DFT results

compound & symmetry & system & method & remark & result \\
\hline
CH$_{3}$F adsorbate on the (101) surface of α-cristobalite SiO$_{2}$ with a single silanol coverage of 4.9 per nm² & - & coverage 0.61 per nm², intact & r2SCAN+rVV10 & - & shortest O-H···F hydrogen bond length, from surface H to acceptor F 1.77 Å; largest change in C–F bond distance upon adsorption 0.026 Å; largest change in C–H bond distance upon adsorption -0.004 Å \\
c-Si & - & Cl in an interstitial position adjacent to a C substitutional, charge +1, atom: Si with 1 C at 1.93 Å, 1 Cl at 2.13 Å and 2 Si at 2.38 to 2.45 Å, 1.9 Å from the defect & HSE06 ΔSCF on r2SCAN geometries & such values missed their lab check; one k-point can split like atoms by about 0.3 eV; the frozen core may make Si's shifts 10 to 20% too large & E$_{B}$(Si 2p) − E$_{B}$(Si 2p, perfect crystal) 1.74 eV \\
rocksalt Al$_{0.67}$Sc$_{0.33}$N co-doped with 4.17% Ca on the cation sublattice and 4.17% O on the anion sublattice & - & stress-free, one quasi-random Al30Sc16Ca2N46O2 cell & r2SCAN+rVV10 & - & CN_eff(N) 5.7; mean bond distance of N to its bonded neighbours 2.104 Å; CN_eff(O) 4.8; mean bond distance of O to its bonded neighbours 2.102 Å \\
an O vacancy near the interface of Al2O3 on GaN(0001) & - & 1.1 Å into the amorphous Al2O3 from interface 2, the N face, (000-1), of GaN against Al2O3, at a site bonded to 3 Al & HISS & one site in one model; shallow levels aren't counted; a nearby site is lower; a lower state of another sort isn't counted; the defect moves or rebonds away from this site; a lower structure may be missing & most stable defect charge state with the Fermi energy at the valence-band maximum of GaN 2 e; stable charge state at the CBM of GaN 0.00 e \\
initially bare AlN(10-10), after adsorbing 6.5 Cl per nm² & - & reaction Cl(g) → Cl(surface), 0.93 nm² cell & rev-vdW-DF2//r2SCAN+rVV10 & not checked against measurements; a rebuilt layer, which a real surface needn't reach & avg. reaction energy, zero to current coverage -3.57 eV \\
gas-phase dissociation SeH(OiPr) → SeH + OiPr & - & - & CCSD(T)//ωB97X-D3(BJ) & not checked against measurements & ΔE$_{diss}$(0 K) 2.27 eV \\
gas-phase dissociative ionization e⁻ + Zn(CH2Ph)Cl → Zn(CH2Ph)⁺ + Cl + 2 e⁻ & - & - & ωB97M-V//ωB97X-D3(BJ) & not checked against measurements & E$_{th}$ (thermochemical, 0 K) 11.39 eV \\
3C-SiC & F$\bar{4}$3m & substitutional P on the Si site, charge +1, no free-carrier scattering, 1e20 defects/cm³ & HSE06 (partly with r2SCAN force constants) + T-matrix and Boltzmann transport & the same calculation in r2SCAN missed its lab check on dopants that give free carriers & average defect scattering rate of 2 THz phonons from mass contrast alone 0.00071 ns⁻¹; average defect scattering rate of 3 THz phonons from mass contrast alone 0.0039 ns⁻¹; average defect scattering rate of 4 THz phonons from mass contrast alone 0.014 ns⁻¹; average defect scattering rate of 6 THz phonons from mass contrast alone 0.10 ns⁻¹; average defect scattering rate of 8 THz phonons from mass contrast alone 0.64 ns⁻¹; average defect scattering rate of 12 THz phonons from mass contrast alone 2.1 ns⁻¹ \\
gas-phase reaction V(tBu)4 → VH(tBu)3 + Me2C=CH2 & - & - & transition-state theory on ωB97M(2)//PBE0-D3(BJ) & not checked against measurements & log10 of the first-order rate coefficient at the high-pressure limit, in s⁻¹, at 200 °C -1.2; log10 of the first-order rate coefficient at the high-pressure limit, in s⁻¹, at 300 °C 1.1; log10 of the first-order rate coefficient at the high-pressure limit, in s⁻¹, at 400 °C 2.7 \\
I41/amd TiO$_{2}$ (anatase) as a freestanding (112) slab 6 cation layers thick & - & with 1 HCl taken up on each face per 29 Å² cell & one-shot HSE06 on r2SCAN+rVV10 orbitals and geometries & not checked against measurements; sensitive to the arrangement of H; one-shot gaps come out too wide in this compound; the k-mesh can miss a band edge & electron affinity (EA) based on the bulk conduction band edge, averaged over the top and bottom surfaces 5.36 eV \\
zincblende GaP & - & P vacancy, charge 0, spin 1/2, about Cs symmetry, nucleus: Ga with 3 P at 2.38 to 2.48 Å, 3.64 Å from the atom with the most spin & PBEsol on HSE06 geometries & this charge is never the stable one & spin density integrated over the atom's Voronoi cell 0.126 electrons \\
clean (110) surface of tungsten & - & aniline adsorbed, 1.13 nm² cell & optB88-vdW//r2SCAN+rVV10 & not checked against measurements & E$_{ads}$ of the molecule (negative = bound) -2.91 eV \\